Computed values

r²SCAN+rVV10 run on Tl2TcI4Br2 [C2/m, monoclinic] finished: computed smallest valence-to-conduction band separation at the same k-point = 1.05 eV, computed energy gap including spin-orbit interaction = 0.95 eV
r2SCAN run on Na2MgGeSe4 [I-42m, tetragonal] finished: computed smallest valence-to-conduction band separation at the same k-point = 1.98 eV
HSE06 run on C2H8ClNS [P2_1/c, monoclinic] finished: computed smallest valence-to-conduction band separation at the same k-point = 5.99 eV, computed energy gap including spin-orbit interaction = 5.99 eV
HSE06 run on CaCuF4 [Cmc2_1, orthorhombic] finished: computed smallest valence-to-conduction band separation at the same k-point = 4.81 eV